We ran r²SCAN on AuCuSn₂ (space group Pnnm, no. 58) and found that its near-Fermi-level density of states (DOS, window half-width ≈ 0.2 eV) is 0.312 states/eV per atom.
We ran AM05 on TaWC₂ (space group Pmm2, no. 25) and found that its near-Fermi-level density of states (DOS, window half-width ≈ 0.2 eV) is 0.626 states/eV per atom and its mean carrier speed at the Fermi energy is 3.654 10⁵ m/s.